## rearranged configuration of clean monoclinic HfO2(001) after HBr adsorption at 11.4 molecules/nm², surface area of 1.05 nm² per cell
r²SCAN+rVV10 results
remark: a rebuilt layer, which a real surface needn't reach
mean Bader charge before the modification, lifted surface Hf bonded to 5 Br of the added atoms: 2.64 e
⟨q_Bader⟩ after modification, lifted surface Hf bonded to 5 added Br: 2.27 e

## gaseous MeNHNH2, name: methylhydrazine
ωB97X-D3(BJ) results
zero-point energy correction: 2.243 eV

## structurally rearranged OH-functionalized amorphous InGaZnO4 surface following OH-to-Br ligand exchange at 5.2 nm⁻², removal of one surface atom as GaBr3(g), surface area of 1.16 nm² per cell
rev-vdW-DF2//r²SCAN+rVV10 results
remark: not checked against measurements; a rebuilt layer, which a real surface needn't reach; an upper bound; one patch of a glass that a learned potential made
ΔE_rem (minimum over sites found, any ligands supplied by the surface): 4.05 eV

## dissociation of gaseous Mn(OH)2 into Mn(OH) and OH
CCSD(T)//ωB97X-D3(BJ) results
remark: not checked against measurements
BDE(0 K): 4.43 eV

## ferroelectric LiTaO3 [R3c], Y on Ta's site
DD-RSH-CAM results
transition level (4+/3+) above Ev: 1.31 eV
transition level (4+/3+) below Ec: 5.32 eV
triple donor level (3+/2+) above Ev: 1.94 eV
triple donor level (3+/2+) below Ec: 4.68 eV
transition level (2+/-) above Ev: 2.13 eV
transition level (2+/-) below Ec: 4.49 eV

## polar o-HfO2 with 18.8% of the cations replaced by Ti, fully relaxed, one Hf26Ti6O64 special quasirandom structure (SQS), single-domain, x_1 along the long axis and x_3 along P, with P referenced to fluorite
HSE06 results
remark: not checked against measurements; uncertain, as one strain is very soft; functionals disagree widely
d33: -16.3 pm/V

## a-GaZnO (Ga:Zn = 5:1), O atom (bonded to 3 Ga; 2.17 Å from the defect) at an O vacancy holding one H (charge -1; as H on metal; the missing O was bonded to 3 Ga; nearest metals Ga at 1.5 Å, Ga at 1.7 Å, Ga at 2.1 Å, Ga at 3.2 Å and Ga at 3.4 Å)
r²SCAN results
remark: not checked against measurements; a learned potential made the glass; metals trap two of the electrons, and in HSE06 such forms are almost never as stable as charge +1; without the cell's charged background, about 0.2 eV higher per unit of positive charge; with the core hole its sign may differ
initial-state O 1s core-level binding energy shift relative to the O average in the defect-free film: -0.43 eV
defect-induced initial-state shift in the O 1s binding energy of the same atom: -0.47 eV

## monoclinic polymorph of Hf0.5Zr0.5O2 (space group P21/c), polar-phase (001) in-plane lattice, ε∥ = 0%, this phase in its lowest-energy epitaxial orientation, single quasirandom Hf16Zr16O64 supercell
r²SCAN+rVV10 results
average effective coordination number of Hf: 6.7
mean bond distance of Hf to its bonded neighbours: 2.128 Å
average effective coordination number of Zr: 6.7
mean bond distance of Zr to its bonded neighbours: 2.139 Å
average effective coordination number of O: 3.4
mean bond distance of O to its bonded neighbours: 2.133 Å

## the gas-phase dissociative electron attachment e⁻ + SbH2(NHMe) → SbH2⁻ + NHMe
CCSD(T)//ωB97X-D3(BJ) results
remark: not checked against measurements
thermochemical reaction threshold ΔE(0 K): 1.00 eV

## decomposition of adsorbed MoO(NH)Cl to adsorbed MoOCl and NH over the Mo/N-terminated (001) surface of β-Mo2N
harmonic transition-state theory on RPBE//rev-vdW-DF2 results
lg(k_fwd/s⁻¹) at 200 °C: 2.6
lg(k_fwd/s⁻¹) at 300 °C: 4.4
lg(k_fwd/s⁻¹) at 400 °C: 5.6
log10 of the reverse rate coefficient in s⁻¹ per surface site at 300 °C, for unit coverages of the reacting species: 2.1

## gaseous Al(iPrCp)3
PBE0-D3(BJ) results
shortest Al-C bond length (center to ligand): 2.025 Å
longest center-to-ligand Al-C distance: 3.446 Å
intrinsic atomic orbital (IAO) charge of the central Al atom: 1.14 e
Q_Bader of the central Al: 2.29 e

## Cu-Cu contact between fcc (111) faces with interfacial S at 7.5 at/nm², bottom-up stacking order, aligned close-packed rows, the two electrodes twinned with respect to each other
PBEsol + Landauer transport results
remark: the same calculation in r2SCAN missed its lab check on sharp joins of pure metals; an idealized interface; a lower structure may exist
RA product: 0.839 fΩ m²
mean electron reflection probability: 48.3 %
area-normalised Landauer conductance, G/A: 0.5762 ×10¹⁵ S/m²

## non-crystalline In–Ga–Zn oxide with [In]:[Ga]:[Zn] = 3:1:1, O atom (bonded to 2 In, 1 Ga and 1 Zn at 1.97 to 2.15 Å), defect-free, melt-quenched sample 2
r²SCAN with semicore states results
remark: such values missed their lab check; a learned potential made the glass
nuclear quadrupole coupling constant C_Q of ¹⁷O: 2.59 MHz

## amorphous In-Ga-Zn oxide (In:Ga:Zn = 5:1:6), O atom (bonded to 2 In, 1 Ga and 1 Zn at 1.89 to 2.44 Å), defect-free, quenched sample 1
HSE06 on r²SCAN geometries results
remark: such values missed their lab check; a learned potential made the glass
nuclear quadrupole coupling constant C_Q of ¹⁷O: -3.02 MHz

## CCHC(C)CO adsorbed on the Ru (10-11) facet
rev-vdW-DF2 results
minimum bond length from adsorbed-species carbon to surface ruthenium: 2.08 Å
longest C-C bond length in the adsorbate: 1.52 Å
intramolecular C–H bond length of the adsorbed species: 1.09 Å
intramolecular C–O bond length of the adsorbed species: 1.21 Å

## clean w-ZnO(10-10), ligand transfer O* + SOCl2 → O-SOCl* + Cl*, which hands Cl to a top Zn atom (originally bonded to 3 O), surface area of 1.34 nm² per cell
HSE06-D3(BJ)//r²SCAN+rVV10 results
remark: not checked against measurements
ΔE_ads before reaction (negative if bound): -0.98 eV
ΔE_rxn (separated reactants → product): -3.14 eV
reaction energy ΔE = E(product) − E(separated reactants), most favorable site found: -3.20 eV

## aqueous conversion of [Fe(NH3)3(H2O)3]²⁺ (octahedral, quintet) to [Fe(NH3)3(H2O)3]²⁺ (octahedral, singlet)
ωB97M-V/SMD//B3LYP-D4 with no outer waters results
remark: not checked against measurements
ΔG°(25 °C): 80.6 kJ/mol

## a-Ga2O3, Ga atom (bonded to 4 O; 3.82 Å from the defect) at interstitial H (charge -1; as a hydroxyl; nearest metals Ga at 2.4 Å, Ga at 2.4 Å, Ga at 2.8 Å, Ga at 3.0 Å and Ga at 3.3 Å)
r²SCAN results
remark: not checked against measurements; a learned potential made the glass; metals trap two of the electrons, and in HSE06 such forms are almost never as stable as charge +1; includes a lasting rearrangement of the glass; without the cell's charged background, about 0.2 eV higher per unit of positive charge; with the core hole its sign may differ
initial-state Ga 1s core-level binding energy shift relative to the Ga average in the defect-free film: 0.13 eV
defect-induced initial-state shift in the Ga 1s binding energy of the same atom: -0.03 eV

## amorphous hydrogenated carbon (a-C:H) containing 36 at.% hydrogen (C96H54 model), one CO molecule, bottleneck in one glass model, ring made of 17 carbon atoms, centred 1.63 Å from the nearest unperturbed host atom, closest guest–host contact O–H at 2.03 Å, transition-state structure
r²SCAN+rVV10 results
remark: the glass is a bond-switching model; for the intact gas, which may also react with the glass
total Bader charge of the molecule: -0.13 e
internuclear distance of the molecule's bond: 1.148 Å
maximum atomic displacement of the glass: 0.59 Å
E_strain (glass): 0.69 eV

## AlN in the flat-layer P6_3/mmc-type hexagonal structure (planarity imposed), 33.3% of cation sites occupied by Lu, epitaxial constraint: wurtzite-phase (0001), biaxial strain -1%, single quasirandom configuration, Al32Lu16N48
HSE06 on r²SCAN+rVV10 geometries results
remark: not checked against measurements
total energy difference with respect to the wurtzite-phase film: 397.9 meV per formula unit

## CH on S's site in free-standing monolayer 1T-HfS2
r²SCAN+rVV10 results
lowest-energy charge state for a mid-gap Fermi level: -1 e

## AlMe3 adsorbed on amorphous SiO2 with 4.1 Si-CH3 per nm², coverage 0.69 per nm², reacted: split into AlC2H6 (on O) and CH3 (on Si), 1 Al-C bond opened
r²SCAN+rVV10 results
remark: not checked against measurements; one small patch, and a learned potential made the glass; counts from the monomer, though the vapour can be largely dimers; other products may be lower
reactive chemisorption energy, gas-phase reference (negative = exothermic): -2.01 eV

## clean Ge(001)-2x1, reaction AsH3(g) → AsH2* + H* (dissociative adsorption; AsH2 goes to the Ge atom and H to the Sn atom) at neighbouring atoms of two dimers in one row (bare Ge and bare Sn), A = 2.56 nm² per surface cell
rev-vdW-DF2//r²SCAN+rVV10 results
remark: not checked against measurements; the adsorbed state is at another site
adsorption energy of the reactant before it reacts (negative values mean binding): -0.66 eV

## adsorbate-free β-Si3N4(0001), reaction HfCl4 → HfCl3* + Cl* (dissociative adsorption), A = 1.50 nm² per surface cell
RPBE//r²SCAN+rVV10 results
remark: r2SCAN+rVV10 missed its lab check on barriers; a higher saddle may lie on the way; other bonds change too; the saddle covers only a later part of the step
activation barrier from the start of the path: 1.51 eV
saddle-point energy relative to the separated reactants: -1.33 eV
reverse activation barrier Ea(rev): 2.14 eV